r2SCAN predicts that GaInMg14 [P4/mmm] has a modulus of rigidity of 22.2 GPa, a Young's modulus of 56.6 GPa, a Poisson's ratio of 0.28, a density of 2.48 g/cm3, a K of 42.2 GPa and a Ranganathan–Ostoja-Starzewski anisotropy index of 0.37.